Simulation summary

With MACE-MPA-0 (machine-learned potential), we obtain for RbSb$_2$ (C2/m) a formation enthalpy of -0.29 eV/atom.
With PET-OMat-S (machine-learned potential), we obtain for a sheet of HfTaSe2Te2 (Cm) (1 layer) (remark: doubtful: it includes the strain energy of another functional's geometry) a formation enthalpy of -0.80 eV/atom.
Calculations on Rh$_5$NbMg$_4$ (P4/mmm) with HSE (remark: doubtful: it includes the strain energy of another functional's geometry) yield a formation enthalpy of -0.67 eV/atom.
Measurements on HgSe (α, F-43m) find a formation enthalpy of -58 kJ/mol (298 K, average of high-temperature measurements, third law vapour pressure). With GGA-PBEsol, we obtain for HgSe (Pmn21) a formation enthalpy of -0.15 eV/atom.
Calculations on HgCu$_2$SiS$_2$Te$_2$ (Fmm2) with HSE yield a formation enthalpy of -0.33 eV/atom.
Calculations on AlGaP$_2$ (P2$_1$/m) with GGA-PBEsol yield a formation enthalpy of -0.30 eV/atom.
With PET-OMAD-S (machine-learned potential), we obtain for AlAgSr$_2$ (P2$_1$/m) a formation enthalpy of -0.19 eV/atom.
Calculations on Sr2NiGe (R3m) with r²SCAN yield a formation enthalpy of -0.42 eV/atom.
With HSE, we obtain for Pb$_4$AsI$_5$ (C2/m) a formation enthalpy of -0.63 eV/atom.
Calculations on Ga$_2$CaBa$_2$P$_4$ (C2/m) with TPSS (remark: doubtful: it includes the strain energy of another functional's geometry) yield a formation enthalpy of -0.95 eV/atom.
With r²SCAN, we obtain for Ru$_6$MnV$_5$ (Cmmm) (remark: not the ground state; doubtful: it includes the strain energy of another functional's geometry) a formation enthalpy of -0.32 eV/atom.
With rev-vdW-DF2, we obtain for GeSeTe (P3m1) a formation enthalpy of -0.03 eV/atom.
Calculations on Y4As2SbBi (P2/m) with r²SCAN yield a formation enthalpy of -1.53 eV/atom.
With r2SCAN+rVV10, we obtain for Nb$_4$Se$_7$S (P3m1) a formation enthalpy of -1.00 eV/atom.
With r2SCAN+rVV10+SOC, we obtain for Sr2Cu6As5 (I4/mmm) (remark: doubtful: it includes the strain energy of another functional's geometry) a formation enthalpy of -0.46 eV/atom.
Calculations on Al$_6$OsReU$_4$ (P$\bar{3}$m1) with r²SCAN (remark: doubtful) yield a formation enthalpy of -0.38 eV/atom.